Simulation summary

We ran MACE-MPA-0 (machine-learned potential) on trigonal IrNi<sub>4</sub>Ag (space group No. 156) (remark: without LO-TO splitting) and found that its highest Γ-point phonon frequency is 260 1/cm.
When trigonal TiTaNb (space group No. 156) is calculated with r2SCAN, the C13 is 115.3 GPa, the C33 is 261.5 GPa, the C44 is 47.45 GPa, the isotropic Poisson ratio (VRH) is 0.361, the longitudinal wave velocity of the polycrystalline aggregate is 4.760 km/s and the polycrystalline shear wave velocity is 2.219 km/s.